{"formula": "surface-bound CHC on the (321) facet of molybdenum", "case": "1.11 nm² cell", "xc": "rev-vdW-DF2", "work function at a coverage of 0.9 per nm² [eV]": 4.43, "average Bader charge per adsorbate at a coverage of 0.9 nm⁻² [e]": -1.43, "work function at a coverage of 2.7 per nm² [eV]": 4.40, "average Bader charge per adsorbate at a coverage of 2.7 nm⁻² [e]": -1.43, "work function at a coverage of 3.6 per nm² [eV]": 4.42, "average Bader charge per adsorbate at a coverage of 3.6 nm⁻² [e]": -1.41}
{"formula": "adlayer of EtCp on Ni/Si-terminated NiSi(010) (axes b < a < c)", "case": "1.16 nm² cell", "xc": "rev-vdW-DF2", "work function at a coverage of 3.5 per nm² [eV]": 3.75, "average Bader charge per adsorbate at a coverage of 3.5 nm⁻² [e]": -1.31, "work function at a coverage of 4.3 per nm² [eV]": 3.63, "average Bader charge per adsorbate at a coverage of 4.3 nm⁻² [e]": -0.99}
{"formula": "Rh", "sg": "Fm-3m", "case": "free-standing 0.83 nm diameter [100] nanowire, 15 atoms per repeat", "xc": "PBEsol on rescaled r²SCAN geometries", "remark": "this method missed its lab check on elements' work functions", "work function [eV]": 4.64}
{"formula": "F adsorbed on clean Cu(110), coverage 16.7 nm⁻²", "case": "0.72 nm² cell", "xc": "RPBE//r²SCAN+rVV10", "remark": "a rebuilt layer, which a real surface needn't reach; r2SCAN+rVV10 missed its lab check on level shifts", "work function Φ [eV]": 6.15, "Δφ vs. the unmodified surface [eV]": 1.86}